Simulation summary

Q: What does r2SCAN+U give for FeSbF6 in R-3?
A: The maximum on-site magnetic moment is 4.08 μ_B, the net magnetization is 0.00 T and the ferromagnetic stabilization energy relative to the lowest competing magnetic order is -14.8 meV per magnetic atom.

Q: What does a learned potential, harmonic, on a structure that the potential relaxed and DFT didn't give for tetragonal Al2 S2 Te1 in I4$_1$md, no. 109?
A: The MLIP-predicted lowest ω$_{opt}$(Γ) (< 0 if imaginary) is 60 cm-1, the ML-potential frequency of the top Gamma-point phonon excluding the LO shift is 491 cm-1, the MLIP-predicted frequency of the softest cell-doubling mode (negative for an unstable mode) is 41 cm-1, the frequency of the most unstable phonon mode with a machine-learned interatomic potential (negative, or 0 if all modes are stable) is 0 cm-1, the maximum phonon frequency (machine-learning potential) is 512 cm-1 and the first moment of the normalised phonon DOS from a machine-learned potential is 255 cm-1.

Q: What does DFT (r2SCAN) give for Rb2KAu2Cl in P-3m1?
A: The V/N is 31.9 Å³ per atom.

Task: estimate the r2SCAN+U result for monoclinic Ca3 Fe7 O13 in Cm, no. 8.
Answer: calculated density 3.34 g/cm^3 and signed distance to the hull of all other phases (positive above) 109 meV per atom

Task: estimate the DFT (r2SCAN) result for Sr2InIrO6 in P21/c.
Answer: heat of formation -2.08 eV/atom

Task: estimate the DFT (r2SCAN) result for cubic Eu1 In1 Pt4 in F-43m, no. 216.
Answer: elastic shear modulus 56 GPa and Young's modulus 150 GPa

Q: What does DFT (PBE) give for Ca2AsI in R-3m?
A: The calculated density is 3.72 g/cm^3, the signed distance to the hull of all other phases (positive above) is -46 meV per atom and the cohesive energy is 3.44 eV/atom.

Task: estimate the hybrid DFT (HSE06) result for monoclinic Cr2 F7 Tl1 in C2/m, no. 12.
Answer: calculated E$_g$ (direct) 3.97 eV

Q: What does r2SCAN+rVV10 give for TiTeI in C2/m?
A: The heat of formation is -0.90 eV/atom.

Task: estimate the r2SCAN+D4 result for orthorhombic Br1 Cl2 I1 in Aem2, no. 39.
Answer: V/N 31.9 Å³ per atom

Q: What does DFT (r2SCAN) give for rhombohedral O8 Se2 Sr1 Tl2 in R-3m, no. 166?
A: The heat of formation is -1.35 eV/atom.

Task: estimate the hybrid DFT (HSE06) result for VP2O7 in Fdd2 (remark: from a coarse k-mesh).
Answer: HSE06 mean altermagnetic band splitting 0.001 eV